Computed values

monoclinic Ga<sub>2</sub>O<sub>3</sub>, V<sub>O</sub>–C<sub>O</sub> center, charge +1, spin 1/2, on the O site with 3 Ga at a mean 1.91 Å and the O site with 4 Ga at a mean 2.01 Å, about Cs symmetry, nucleus: Ga with 4 O at 1.79 to 2.04 Å, part of the defect, 4.96 Å from the atom with the most spin by PBEsol on HSE06 geometries (remark: this charge is never the stable one; the isotropic part lacks core polarization) -> isotropic ⁶⁹Ga hyperfine coupling a 0.16 MHz, axial ⁶⁹Ga hyperfine coupling b (A∥ = a + 2b) 0.13 MHz
wurtzite GaN, V<sub>Ga</sub>–Si<sub>Ga</sub> center, charge +1, spin 3/2, about C1 symmetry, nucleus: Ga with 4 N at 1.93 to 1.94 Å, 1.94 Å from the atom with the most spin by r2SCAN on HSE06 geometries (remark: a state with opposed spins is lower; the ground state is unsure; the isotropic part lacks core polarization; in a test radical the isotropic part was over 25% off the all-electron value) -> isotropic ⁶⁹Ga hyperfine coupling a -34.5 MHz, axial ⁶⁹Ga hyperfine coupling b (A∥ = a + 2b) 1.03 MHz
InGaZnO<sub>4</sub> (P2/m), Re<sub>Ga</sub> center, Ga and Zn ordered in rows, charge +3, spin 1/2, about Cs symmetry, nucleus: Ga with 4 O at 1.84 to 1.93 Å, 3.29 Å from the atom with the most spin by DD-PBE0 on HSE06 geometries (remark: the isotropic part lacks core polarization) -> isotropic ⁶⁹Ga hyperfine coupling a 63.6 MHz, axial ⁶⁹Ga hyperfine coupling b (A∥ = a + 2b) 3.48 MHz
zinc-blende GaAs (F-43m), N on As's site next to a vacancy of Ga, charge -1, spin 1, about Cs symmetry, nucleus: Ga with 4 As at 2.44 to 2.47 Å, 2.44 Å from the atom with the most spin, mean of 2 alike by PBEsol on HSE06 geometries (remark: the isotropic part lacks core polarization) -> isotropic ⁶⁹Ga hyperfine coupling a -9.74 MHz, axial ⁶⁹Ga hyperfine coupling b (A∥ = a + 2b) 1.77 MHz